Q: What does r²SCAN ΔSCF on HSE06 geometries give for an Al atom (bonded to 4 O at 1.81 to 1.93 Å and 1 N at 1.84 Å; bonded to the added N; 3.4 Å into the amorphous Al2O3 from the interface) at an O vacancy with added N (charge 0; spin moment 1 μB; 5.2 Å into the amorphous Al2O3 from the interface) in a stack of amorphous Al2O3 on amorphous InGa3Zn2O8 (remark: atoms' shifts narrowly missed their lab check; one small model of the interface; the mean of any spin-split line; includes a wider rearrangement of the stack; the frozen core made Al's shifts 12% off in test molecules)?
A: The core-level Al 2p binding-energy shift (relative to the same atom without the defect) is -0.85 eV.

Task: estimate the PBEsol ΔSCF on r²SCAN geometries result for Sb at the Al position in rhombohedral LAO (charge +2, atom: Al with 6 O at 1.87 to 1.93 Å, 3.8 Å from the defect) (remark: such values missed their lab check, which had only other elements).
Answer: core-level Al 2p binding-energy shift (relative to the perfect crystal) 0.30 eV

Task: estimate the HSE06 ΔSCF on r²SCAN geometries result for Cu at an interstitial site complexed with Al at the Hf position in baddeleyite-type hafnia (charge -2, atom: Al with 5 O at 1.86 to 1.99 Å and 1 Cu at 2.56 Å, part of the defect) (remark: such values missed their lab check, which had only other elements).
Answer: core-level Al 2p binding-energy shift (relative to Al on Hf's site at charge -1) -0.20 eV

Task: estimate the HSE06 ΔSCF result for an Al atom (bonded to 4 O at 1.69 to 1.82 Å; 3.3 Å from the defect's centre; 2.7 Å into the amorphous Al2O3 from the interface) at a Si dangling bond (backed by two Si and one O) with P in place of the Si (charge 0; 0.5 Å into the Si from the interface) in a stack of Al2O3/Si(001) stack (remark: atoms' shifts narrowly missed their lab check; one small model of the interface; the frozen core made Al's shifts 12% off in test molecules).
Answer: core-level Al 2p binding-energy shift (relative to the same atom without the defect) -0.07 eV

Task: estimate the HSE06 ΔSCF on r²SCAN geometries result for Ge at the Zr position complexed with Al at the Zr position in monoclinic zirconium dioxide (P21/c) (charge -3, atom: Al with 6 O at 1.86 to 2.07 Å, part of the defect) (remark: such values missed their lab check, which had only other elements).
Answer: core-level Al 2p binding-energy shift (relative to Al on Zr's site at charge -1) -0.41 eV

Task: estimate the HSE06 ΔSCF result for an Al atom (bonded to 3 O at 1.86 to 1.90 Å and 1 Zr at 3.03 Å; 1.7 Å from the defect's centre; 1.7 Å into the amorphous Al2O3 from the interface) at an O vacancy (charge -1; spin moment 1 μB; 0.1 Å into the amorphous Al2O3 from the interface) in a stack of non-crystalline ZrO2 layer over a non-crystalline Al2O3 underlayer (remark: atoms' shifts narrowly missed their lab check; one small model of the interface; the mean of any spin-split line; the frozen core made Al's shifts 12% off in test molecules).
Answer: core-level Al 2p binding-energy shift (relative to the same atom without the defect) -1.57 eV

Q: What does r²SCAN ΔSCF on HSE06 geometries give for an Al atom (bonded to 5 O at 1.80 to 2.08 Å; 1.9 Å from the defect's centre; 2.9 Å into the amorphous Al2O3 from the interface at the Ga face (0001) of Al0.25Ga0.75N) at an O vacancy (charge 0; 3.0 Å into the amorphous Al2O3 from the interface at the Ga face (0001) of Al0.25Ga0.75N) in a stack of (0001) Al0.25Ga0.75N capped with Al2O3 (remark: atoms' shifts narrowly missed their lab check; one small model of the interface; the glass has partly ordered; the frozen core made Al's shifts 12% off in test molecules)?
A: The core-level Al 2p binding-energy shift (relative to the same atom without the defect) is -0.73 eV.

Q: What does PBEsol ΔSCF on r²SCAN geometries give for In at the Ga position complexed with Al at the Ga position in beta-gallium(III) oxide (C2/m) (charge 0, on the Ga site with 6 O at 1.94 to 2.07 Å, atom: Al with 6 O at 1.86 to 2.00 Å, part of the defect) (remark: such values missed their lab check, which had only other elements)?
A: The core-level Al 2p binding-energy shift (relative to Al on Ga's site at charge 0) is -0.05 eV.

Q: What does r²SCAN ΔSCF give for C on N's site next to S on N's site in wurtzite AlN (P63mc) (charge 0, atom: Al with 1 C at 1.87 Å, 2 N at 1.87 Å and 1 S at 2.23 Å, 1.9 Å from the defect) (remark: such values missed their lab check, which had only other elements)?
A: The core-level Al 2p binding-energy shift (relative to the perfect crystal) is -0.65 eV, the initial-state part of the Al 2p shift (relative to the perfect crystal) is -0.42 eV and the final-state (screening) part of the Al 2p shift (relative to the perfect crystal) is -0.23 eV.

Q: What does HSE06 ΔSCF give for an Al atom (bonded to 3 N at 1.87 to 1.90 Å; 1.9 Å from the defect's centre; 6.2 Å into the Al0.25Ga0.75N from the interface at the N face (000-1) of GaN) at an N vacancy (charge 0; spin moment 1 μB; 6.1 Å into the Al0.25Ga0.75N from the interface at the Ga face (0001) of GaN) in a stack of Al0.25Ga0.75N/GaN(0001) with the Al0.25Ga0.75N coherently strained to the substrate (remark: atoms' shifts narrowly missed their lab check; one small model of the interface; the alloy is an ordered stand-in; the mean of any spin-split line; includes a move of the unpaired electrons, which photoemission may not show; the frozen core made Al's shifts 12% off in test molecules)?
A: The core-level Al 2p binding-energy shift (relative to the mean line inside the Al0.25Ga0.75N without the defect) is 0.01 eV.

Q: What does PBEsol ΔSCF on r²SCAN geometries give for C on O's site in α-Al2O3 (R-3c) (charge +4, atom: Al with 5 O at 1.73 to 2.26 Å and 1 C at 2.16 Å, 2.1 Å from the defect) (remark: such values missed their lab check, which had only other elements; metastable, as the same atoms form a lower defect)?
A: The core-level Al 2p binding-energy shift (relative to the perfect crystal) is 1.96 eV.

Q: What does PBEsol ΔSCF on r²SCAN geometries give for Sn at the Al position in zinc-blende aluminum arsenide (charge +1, atom: Al with 4 As at 2.45 to 2.47 Å, 4.1 Å from the defect) (remark: such values missed their lab check, which had only other elements; one k-point can split like atoms by about 0.3 eV)?
A: The core-level Al 2p binding-energy shift (relative to the perfect crystal) is 0.30 eV.

Q: What does r²SCAN ΔSCF on HSE06 geometries give for an Al atom (bonded to 5 O at 1.79 to 1.98 Å; 3.4 Å from the defect's centre; 2.9 Å into the amorphous Al2O3 from the interface) at a Ge dangling bond (backed by three Ge) (charge +1; 0.3 Å into the Ge from the interface) in a stack of Al2O3/Ge(001) stack (remark: atoms' shifts narrowly missed their lab check; one small model of the interface; includes a wider rearrangement of the stack; the frozen core made Al's shifts 12% off in test molecules)?
A: The core-level Al 2p binding-energy shift (relative to the same atom without the defect) is 1.07 eV.

Task: estimate the HSE06 ΔSCF result for an Al atom (bonded to 1 H at 1.76 Å and 4 N at 1.93 to 1.98 Å; bonded to the added H; 5.8 Å into the Al0.25Ga0.75N from the interface at the metal face (0001) of Al0.25Ga0.75N) at interstitial H (charge -1; 5.1 Å into the Al0.25Ga0.75N from the interface at the metal face (0001) of Al0.25Ga0.75N) in a stack of Si3N4/Al0.25Ga0.75N (polar faces) (remark: atoms' shifts narrowly missed their lab check; one small model of the interface; the frozen core made Al's shifts 12% off in test molecules).
Answer: core-level Al 2p binding-energy shift (relative to the same atom without the defect) -0.66 eV

Q: What does PBEsol ΔSCF on HSE06 geometries give for an Al atom (bonded to 5 O at 1.72 to 1.95 Å; 2.5 Å from the defect's centre; 3.3 Å into the amorphous Al2O3 from the interface) at an O vacancy with added S (charge +4; 5.3 Å into the amorphous Al2O3 from the interface) in a stack of non-crystalline Al2O3 layer over a non-crystalline InGaZnO4 underlayer (remark: atoms' shifts narrowly missed their lab check; one small model of the interface; includes a wider rearrangement of the stack; atoms move off their sites; the frozen core made Al's shifts 12% off in test molecules)?
A: The core-level Al 2p binding-energy shift (relative to the same atom without the defect) is 1.84 eV, the initial-state part of the Al 2p shift (relative to the same atom without the defect) is 1.88 eV and the final-state (screening) part of the Al 2p shift (relative to the same atom without the defect) is -0.04 eV.

Q: What does r²SCAN ΔSCF give for an Al atom (bonded to 1 F at 1.95 Å and 8 Ti at 2.72 to 3.19 Å; bonded to the added F; in the electrode's outer plane) at F on O's site (1.8 Å into the amorphous HfO2 from the electrode's outer plane) in a stack of amorphous HfO2 between Ti3AlC(001) electrodes (remark: atoms' shifts narrowly missed their lab check; one small model of the interface; the stack's own moments are left out; the frozen core made Al's shifts 12% off in test molecules)?
A: The core-level Al 2p binding-energy shift (relative to the mean line inside the electrode without the defect) is 0.81 eV.

Q: What does r²SCAN ΔSCF on HSE06 geometries give for an Al atom (bonded to 5 O at 1.84 to 1.98 Å; 3.0 Å from the defect's centre; 1.7 Å into the amorphous Al2O3 from the interface at the Si face (0001) of 4H-SiC) at interstitial H (charge +1; 1.2 Å into the amorphous Al2O3 from the interface at the Si face (0001) of 4H-SiC) in a stack of Al2O3/4H-SiC(0001) interface (remark: atoms' shifts narrowly missed their lab check; one small model of the interface; the frozen core made Al's shifts 12% off in test molecules)?
A: The core-level Al 2p binding-energy shift (relative to the same atom without the defect) is 0.19 eV.